{"formula": "SnGeSeTe", "sg": "No. 31", "case": "uniaxial [001] strain of +1%", "xc": "optB88-vdW", "strain energy [meV/atom]": 0.156, "longitudinal stress in uniaxial tension (+) or compression (−) [GPa]": 0.154}
{"formula": "BaTe2 (barium ditelluride)", "sg": "No. 140", "case": "(001) in-plane biaxial strain of +2%, no out-of-plane cell relaxation", "xc": "PET-OMAD-S (machine-learned potential)", "strain energy [meV/atom]": 6.801, "direction-averaged in-plane stress σip (positive for tension) [GPa]": 1.383}
{"formula": "Sc5InN6", "sg": "No. 65", "case": "biaxial ε∥ = -1%, (001) plane", "xc": "MACE-MPA-0 (machine-learned potential)", "strain energy [meV/atom]": 3.085, "direction-averaged in-plane stress σip (positive for tension) [GPa]": -4.345}
{"formula": "Fe12Pt3Pd", "sg": "I4/mmm", "case": "+1% uniaxial strain along [001]", "xc": "EAM (force field)", "strain energy [meV/atom]": 0.143, "longitudinal stress in uniaxial tension (+) or compression (−) [GPa]": 0.407}
{"formula": "CoNiO2", "sg": "No. 166", "case": "biaxial ε∥ = -1.2%, (11-20) plane", "xc": "SevenNet-l3i5 (machine-learned potential)", "remark": "doubtful: it relaxed to a cell whose proportions differ from the given one's by over 8%", "strain energy [meV/atom]": 1.998, "direction-averaged in-plane stress σip (positive for tension) [GPa]": -2.732}
{"formula": "PtSSe", "case": "2D sheet, -2% in-plane biaxial strain", "xc": "DFT-PBEsol", "strain energy [meV/atom]": 10.21, "average in-plane stress (tensile positive) [N/m]": -2.090}
{"formula": "BaSrTi2O6 (BST 50/50)", "sg": "No. 38", "case": "biaxial ε∥ = -1.5%, (001) plane", "xc": "PET-MAD-S 1.6 (machine-learned potential)", "strain energy [meV/atom]": 5.116, "direction-averaged in-plane stress σip (positive for tension) [GPa]": -4.089}
{"formula": "ZrTi3O8", "sg": "C222", "case": "-2.4% biaxial strain in the (100) plane", "xc": "PET-OMat-S (machine-learned potential)", "strain energy [meV/atom]": 8.996, "direction-averaged in-plane stress σip (positive for tension) [GPa]": -4.876}
{"formula": "TiO2 (titanium(IV) oxide)", "sg": "No. 227", "case": "biaxial ε∥ = -1.5%, (110) plane", "xc": "DFT-PBEsol", "strain energy [meV/atom]": 3.197, "direction-averaged in-plane stress σip (positive for tension) [GPa]": -1.306}
{"formula": "PtNiAl2", "sg": "No. 4", "case": "(010) in-plane biaxial strain of +1.6%, no out-of-plane cell relaxation", "xc": "MACE-MPA-0 (machine-learned potential)", "strain energy [meV/atom]": 8.061, "direction-averaged in-plane stress σip (positive for tension) [GPa]": 5.643}
{"formula": "GaS (gallium monosulfide)", "case": "2D sheet, uniaxial strain εyy = -0.5%, y in-plane and ⊥ shortest lattice vector", "xc": "DFT-PBE", "strain energy [meV/atom]": 0.221, "σ2D (uniaxial, tensile positive) [N/m]": -0.367}
{"formula": "LaBiAl2O6", "sg": "No. 155", "case": "biaxial ε∥ = +1%, (0001) plane", "xc": "DFT-PBEsol", "strain energy [meV/atom]": 2.847, "direction-averaged in-plane stress σip (positive for tension) [GPa]": 4.205}